DFT results

PdRuSc2 (space group P4/mmm, no. 123), in the unit cell of Sc2RuNi
functional: r2SCAN
electronic density of states near the Fermi level (within about 0.2 eV): 0.278 states/eV per atom
orientationally averaged unscreened plasma frequency: 4.348 eV
in-plane Drude plasma frequency: 3.893 eV
free-carrier plasma energy in the c direction: 5.139 eV
⟨ρλ⟩ (orientational average): 18.96 10⁻¹⁶ Ω m²
product of resistivity and electron mean free path in the ab plane: 22.20 10⁻¹⁶ Ω m²

MnRh (space group Pm-3m), +2.4% biaxial strain in the (110) plane
functional: GW (G₀W₀@PBEsol)
electronic density of states near the Fermi level (within about 0.2 eV): 0.882 states/eV per atom
spin polarization ratio near the Fermi energy: 78.61 %

Ba3InO (space group Pm-3m, no. 221), biaxially strained by +3% in the (001) plane, cell otherwise fixed
functional: rSCAN
electronic density of states near the Fermi level (within about 0.2 eV): 0.971 states/eV per atom

CuTa3 (space group Cmmm, no. 65)
functional: HSE06
electronic density of states near the Fermi level (within about 0.2 eV): 0.648 states/eV per atom
average band velocity magnitude at EF: 5.205 10⁵ m/s

AsLiSn (space group P6_3mc, no. 186)
functional: PBEsol+D3(BJ)
electronic density of states near the Fermi level (within about 0.2 eV): 0.292 states/eV per atom

AgAu2La (space group I4/mmm, no. 139)
functional: WC+SOC
electronic density of states near the Fermi level (within about 0.2 eV): 0.436 states/eV per atom
average band velocity magnitude at EF: 6.180 10⁵ m/s

Co2CuMnN (space group P4/mmm, no. 123)
functional: LDA
electronic density of states near the Fermi level (within about 0.2 eV): 0.921 states/eV per atom
spin polarization ratio near the Fermi energy: -32.26 %
largest atomic spin magnetic moment: 1.641 Bohr magnetons

AsGa2InN2 (space group P3m1, no. 156), at 5 gigapascals
functional: r²SCAN+D4
electronic density of states near the Fermi level (within about 0.2 eV): 0.074 states/eV per atom

PtS2SnTe2 (space group P3m1, no. 156)
functional: r²SCAN+SOC
electronic density of states near the Fermi level (within about 0.2 eV): 0.335 states/eV per atom

CdRh5 (space group P4/mmm, no. 123), under uniaxial strain of +2.4% in the [110] direction
functional: WC
electronic density of states near the Fermi level (within about 0.2 eV): 1.364 states/eV per atom

MoV4 (space group R-3m, no. 166), at 4 gigapascals
functional: HSE06
electronic density of states near the Fermi level (within about 0.2 eV): 0.982 states/eV per atom

AlLaZn (space group Ima2, no. 46)
functional: PBEsol
electronic density of states near the Fermi level (within about 0.2 eV): 0.482 states/eV per atom
orientationally averaged unscreened plasma frequency: 2.109 eV
⟨ρλ⟩ (orientational average): 40.27 10⁻¹⁶ Ω m²

HfMnNb2 (space group Immm, no. 71)
functional: HSE06
electronic density of states near the Fermi level (within about 0.2 eV): 0.507 states/eV per atom
average band velocity magnitude at EF: 5.276 10⁵ m/s

SnTi2 (space group I4/mmm, no. 139), in the unit cell of Hf2Sn
functional: LDA
electronic density of states near the Fermi level (within about 0.2 eV): 1.262 states/eV per atom
average band velocity magnitude at EF: 1.770 10⁵ m/s

Cu3W (space group P6_3/mmc, no. 194)
functional: r2SCAN
electronic density of states near the Fermi level (within about 0.2 eV): 0.623 states/eV per atom

SbTi3 (space group Pm-3n, no. 223)
functional: OFR2
electronic density of states near the Fermi level (within about 0.2 eV): 1.645 states/eV per atom